Calculated properties

At the DD-PBE0 level, 3C-silicon carbide (+0.75% [110]/[001] shear strain) shows a calculated smallest direct gap of 5.670 eV. When unstrained SiC (cubic, F-43m) is measured, the smallest direct gap is 6.0 eV (300 K).
According to evGW0@r²SCAN, trigonal SnGeHfO6 in P312 has a calculated smallest direct gap of 4.029 eV.
At the LDA+U level, orthorhombic HfCu2Rb2S4 in C222 (uniaxial strain ε = +1.5% along [001]) shows a calculated smallest direct gap of 2.828 eV.
According to HSEsol, cubic BiZnSrNa in F-43m has a calculated smallest direct gap of 0.392 eV and a hole mass (harmonic mean over directions) of 0.193 m_e.
At the HSE06 hybrid DFT level, tetragonal SnGa2HgAs4 in I-42m shows a calculated smallest direct gap of 0.164 eV.
At the PBE0 level, half-Heusler IrTiAs (biaxially strained by +1% in the (001) plane, cell otherwise fixed) shows a calculated smallest direct gap of 2.044 eV.
According to PBE0, double perovskite La2MgGeO6 (pressurized to 20 GPa) has a calculated smallest direct gap of 6.820 eV.
According to r²SCAN+D3(BJ), monoclinic NaK2H2F in Cm ((001) biaxial strain, ε = +2.4%) has a calculated smallest direct gap of 3.836 eV.